[r2SCAN+rVV10] uncovered (110) face of tantalum, surface Ta atom (bonded to H and 10 Ta; level with the adsorbate-free surface's top heavy atom; one of 4 alike) beside reacted B2H6 (split into 2 × BH2 (on Ta) and 2 × H (on Ta)), adsorbed at a surface density of 0.81 × 10¹⁴ per cm² (remark: other products may be lower): bond length Ta-H = 2.02 Å, shortest bond length Ta-Ta = 2.78 Å, longest bond length Ta-Ta = 3.28 Å